DFT results

Compound	Symmetry	Case	Method	Remark	Result
gas-phase dissociation HfF3(NMe2) → HfF3 + NMe2	-	-	ωB97M-V//ωB97X-D3(BJ)	not checked against measurements	0 K bond dissociation energy 4.13 eV
CoAl	Pm-3m, #221	C trapped at a vacancy of Co, carbon with 1 Co and 4 Al in its coordination shell	DFT (r2SCAN)	run without spin, though r2SCAN would give the crystal moments; rough, from a coarse k-mesh	Ω_rel 2.4 Å3
interstitial O at the (8 -9 1 12)/(3 2 -5 -18) asymmetric grain boundary (64°) of hcp Ru	-	159 sites prescreened with a machine-learned potential, this one at rank 134 from the most stable, 0.8 solute atoms per square nanometre	LAK + Landauer transport	the same calculation in r2SCAN missed its lab check on pure metals' clean boundaries	RA_doped − RA_clean 0.070 fΩ m²; RA 0.769 fΩ m²; average electron reflection coefficient, incident from the (8 -9 1 12) grain 56.2 %; average electron reflection coefficient, incident from the (3 2 -5 -18) grain 58.0 %; Landauer conductance per unit area 0.7428 ×10¹⁵ S/m²
gas-phase reaction Si(OCH3)3(CH2CH2CH3) + Si(O)(OSiH3)3 → Si(OCH3)3(CH2CH2CH2) + Si(OH)(OSiH3)3	-	second reactant: a molecular model of a non-bridging oxygen, which is an Si-O radical; surface modeled: silica	PW6B95-D3(BJ)//ωB97X-D3(BJ)	not checked against measurements	ΔH_rxn at 298 K -80.8 kJ/mol
bare TiN(100)	-	bis(cyclopentadienyl)ruthenium adsorbed on a full inhibitor layer of acetylacetone (enol) (bound by Hacac → C5H7O2* + ½ H2; 3.4 per nm²), 1.78 nm² cell	rev-vdW-DF2//r2SCAN+rVV10	not checked against measurements	energy of molecular adsorption, with negative values meaning bound -0.51 eV
pseudomorphic W/Ag(100)	-	-	RPBE	the same calculation in r2SCAN+rVV10 missed its lab check on wetting	per-atom energy of deposited monolayer 1 relative to the unstrained bulk metal (negative if the film wets the substrate) 2.94 eV; differential formation energy per atom of monolayer 2 (reference: unstrained bulk metal) -0.20 eV; change in surface energy on adding the first monolayer, relative to the bulk metal 5.31 J m-2; −E_ads per atom for the first monolayer, relative to free atoms (positive = bound) 4.72 eV; energy cost per atom of placing the first monolayer in the second layer, with the substrate's top layer above it -0.97 eV
scission of AlH3I* into AlH3* and I* on γ-TiAl(110) terminated by Al	-	-	rev-vdW-DF2	this method puts whole depositions too far uphill; a bond is so stretched that an adsorbate may be little more than its pieces	ΔE_rxn (species adsorbed separately) 0.48 eV
a-SiO2 (4.1 F/nm²)	-	C atom (in C4H12HfO4; bonded to 3 H and O; C-O 1.40 Å; one of 3 alike) of reacted Hf(OMe)4 (split into C3H9HfO3 (on O) and CH3O (on Si)), adsorption density 0.69 nm⁻²	r2SCAN ΔSCF on r2SCAN+rVV10 geometries	not checked against measurements; one small patch, and a learned potential made the glass; the surface is metastable, as it has a lower form; other products may be lower	C 1s binding energy shift relative to C bonded to 3 H and O in gas-phase Hf(OMe)4 -0.07 eV; initial-state part of the C 1s shift (relative to C bonded to 3 H and O in gaseous Hf(OMe)4) 0.58 eV; final-state (screening) part of the C 1s shift (relative to C bonded to 3 H and O in gaseous Hf(OMe)4) -0.65 eV
TiO2 (anatase, 8 f.u.) with 2 of the Ti sites occupied by Ga and 1 of the O sites vacant	-	stress-free C2/m cell, most stable atomic arrangement found	DFT-LDA	not checked against measurements; the anatase cell is probably only metastable	calculated bandgap 2.58 eV
a-InZnO (In:Zn = 1:2)	-	Zn atom (neighbours O at 1.91, 1.93 and 2.05 Å; nearest metal Zn at 2.93 Å; 1.86 Å from the defect) at an O vacancy (charge +1; the missing O was bonded to 1 In and 2 Zn; nearest metals Zn at 1.9 Å, Zn at 1.9 Å, In at 2.1 Å, Zn at 3.3 Å and Zn at 3.4 Å)	DFT (r2SCAN)	a learned potential made the glass; this form is never the stable one in HSE06	s-orbital spin population in the atom's PAW sphere 0.023 electrons; p-orbital spin population in the atom's PAW sphere 0.036 electrons; d-orbital spin population in the atom's PAW sphere 0.013 electrons
L12 Mg3In	Pm-3m, #221	DFT-r2SCAN optimised crystal structure	hybrid DFT (HSE06)	-	Sharvin conductance per unit area through the (001) plane 0.789 ×10¹⁵ S/m²; Sharvin conductance per unit area through the (110) plane 0.809 ×10¹⁵ S/m²; Sharvin conductance per unit area through the (111) plane 0.800 ×10¹⁵ S/m²
Si	-	Os at an interstitial site, S = 1 center with charge 0, pseudo-T_d symmetry	hybrid DFT (HSE06)	-	summed spin population Σρ(Os) 0.88 electrons; summed spin population Σρ(Si) 1.12 electrons
gas-phase dissociative ionization e⁻ + SnMe3(OSiMe3) → SnMe3 + OSiMe3⁺ (rearranged) + 2 e⁻	-	-	ωB97M-V//ωB97X-D3(BJ)	not checked against measurements	thermodynamic energy threshold E_thr at 0 K 10.29 eV
CuNbTe2	P21/m, #11	r2SCAN-relaxed structure, b < a < c	DFT (PBEsol)	-	ρλ product (constant mean free path, from the direction-averaged conductivity) 38.4 ×10⁻¹⁶ Ω m²
InGaZnO4	P2/m, #10	defect pair of N replacing O and N replacing O, Ga and Zn ordered in rows, charge +2, C1 symmetry, atom: the other of the defect's two N, with 1 N, 1 Ga and 2 Zn as neighbours	DFT (r2SCAN)	the ground state's spin is unsure	Einstein wavenumber ν̃_E in the stiffest direction with the remaining atoms held fixed 974 cm^-1; single-atom vibrational frequency along the axis of intermediate stiffness with all other atoms frozen 454 cm^-1; lowest vibrational wavenumber from the single-atom partial Hessian (all other atoms frozen) 398 cm^-1
Ti substituting for Si at the (112)[1-10] symmetric tilt grain boundary in C11b MoSi2	-	substituting on the most compressed Si site, one solute atom per 0.82 nm²	DFT (r2SCAN)	not checked against measurements	impurity segregation energy with respect to a substitutional lattice site in bulk MoSi2 (negative if bound) -0.16 eV
bare W(110) against amorphous Si3N4 having 4.3 NH2 and 4.3 NH sites per nm²	-	initial uptake of tetrakis(ethylmethylamido)hafnium after the inhibitor acetylacetone (enol) (100 Pa; a layer with a one-molecule gap in each cell wherever it stays), precursor pressure at the surface 10 Pa	transition-state theory on optB88-vdW//r2SCAN+rVV10 (no better than guessing on published processes)	r2SCAN+rVV10 missed its lab check on sticking probabilities; first steps on ideal surfaces, not a film's selectivity; one patch of a glass that a learned potential made; the slab has a lower form; this approach missed its lab check on selectivity; uptake on W(110) is rough	log10 of the ratio of the uptake rate on W(110) to that on Si3N4 at 150 °C 20.2; log10 of the ratio of the uptake rate on W(110) to that on Si3N4 at 250 °C 15.8; log10 of the ratio of the uptake rate on W(110) to that on Si3N4 at 350 °C 12.8
an antiparallel bilayer of MoSi2N4 in AbBcBbA BaAcAaB stacking	-	sites lettered from the bottom, anions in capitals	rev-vdW-DF2 with spin-orbit coupling	not checked against measurements	valence band edge E_v at the zone centre relative to the vacuum above the top surface -5.529 eV; contribution of layer 1 from the bottom to the valence band maximum 50 %; contribution of layer 2 from the bottom to the valence band maximum 50 %; E_CBM at K w.r.t. the vacuum above the top surface -3.836 eV; contribution of layer 1 from the bottom to the conduction band minimum 50 %; contribution of layer 2 from the bottom to the conduction band minimum 50 %
Be-alloyed rock-salt MgO containing 6 Be in place of Mg per 16 formula units	-	one SQS realization, zero-stress geometry, s.g. P1, a ≤ b ≤ c in pseudocubic notation	PBEsol on r2SCAN+rVV10 geometries	not checked against measurements; the rock-salt cell is probably only metastable; the rock-salt cell is far from its ideal form	average a-axis dynamical effective charge of oxygen -1.87 e; ⟨Z*_bb⟩ of O -1.92 e; mean Born effective charge Z*_cc of O -1.86 e
amorphous Si3N4 film surface with NH2 and NH site densities of 4.3 and 4.3 nm⁻², respectively	-	AsH3 adsorbed, cell footprint 1.16 nm²	transition-state theory on optB88-vdW//r2SCAN+rVV10	not checked against measurements; one patch of a glass that a learned potential made; the slab has a lower form	k_B T² d ln k_des/dT for molecular desorption at 250 °C 0.29 eV; log10 of the rate coefficient for molecular desorption in s⁻¹ at 150 °C 11.4; log10 of the rate coefficient for molecular desorption in s⁻¹ at 250 °C 12.1; log10 of the rate coefficient for molecular desorption in s⁻¹ at 350 °C 12.5; log10 of the rate coefficient for molecular desorption in s⁻¹ at 450 °C 12.8
Mg_Ga–Hf_Ga defect pair at the (10-10) 180° domain wall in wurtzite GaN	-	IDB* zigzag wall, q = 0, defect sites (0.333, 0.667, 0) and (-0.667, -0.333, 0) in the paraelectric reference cell, 99 Å² of wall per defect, wall kept planar as it moves	r2SCAN+rVV10	not checked against measurements	highest overall energy barrier for domain-wall motion past the defect in the easier direction 3.599 eV; overall energy barrier for the domain wall to pass the defect, harder direction 3.684 eV; clean-wall barrier for an equal wall area 3.439 eV
a-InGaO (In:Ga = 2:1)	-	O vacancy (charge +1; the missing O was bonded to 4 In; nearest metals In at 2.1 Å, In at 2.1 Å, In at 2.4 Å, In at 2.4 Å and Ga at 3.8 Å)	DFT (r2SCAN)	not checked against measurements; a learned potential made the glass; it may ionize in a larger cell	overall ESR hyperfine broadening from In, Ga and H nuclei (standard deviation σ) 209.5 mT; overall ESR hyperfine broadening from In, Ga and H nuclei (standard deviation σ, single dominant nucleus excluded) 103.8 mT; spin participation ratio (as a fraction of a cell of about 180 atoms) 0.071
In-Ga-Zn oxide (amorphous, 2:1:2 metal atomic ratio)	-	O atom (bonded to 2 Ga and 1 Zn at 1.86 to 1.97 Å), melt-quench model no. 1, without defects	HSE06 on r2SCAN geometries	such values missed their lab check; a learned potential made the glass	C_Q(¹⁷O) -2.72 MHz
vacancy-compensated Sr-doped Pca2₁ Hf0.5Zr0.5O2, Sr on 3.12% of cation sites and vacancies on 1.56% of O sites	-	(111) film, in-plane biaxial strain -2%, a single quasi-random Zr16Hf15SrO63 configuration	r2SCAN+rVV10	-	calculated density 8.230 g cm⁻³; effective polar phonon wavenumber 315 cm^-1